Simulation summary

formula; symmetry; functional; remark; result
trigonal S3SnTeTi; P3m1; HSE06 hybrid DFT; doubtful: it includes the strain energy of another functional's geometry; formation enthalpy -0.7 eV per atom
Ni2VAl; Fm-3m; PET-OMat-S (machine-learned potential); -; atomic volume 12 Å3/atom